SOGGA gives orthorhombic Hf3TaC4 (Cmmm) a volume of 11.8 Å³ per atom.